Calculated properties

[ωB97X-D3(BJ)] pre-reactive complex for the silylation reaction InF3 + Si2Cl6 → In(SiCl3)F2 + SiCl3F in the gas phase, singlet state: Si-F distance (bond that the reaction forms) = 2.76 Å, Si-F Mayer bond order (bond that the reaction forms) = 0.06
[ωB97X-D3(BJ)] transition state for gas-phase ligand exchange between TaHF4 and SiH4 to give TaH2F3 and SiH3F, singlet-state reaction: Si-F distance (forming bond) = 1.84 Å, Si-F Mayer bond order (forming bond) = 0.55
[ωB97X-D3(BJ)] the gas-phase ligand exchange RhH2F4 + SiH4 → RhH3F3 + SiH3F: Si-F distance (new bond in the second product) = 1.61 Å, Si-F Mayer bond order (new bond in the second product) = 1.06, Hirshfeld charge on the Si in the second product = 0.43 e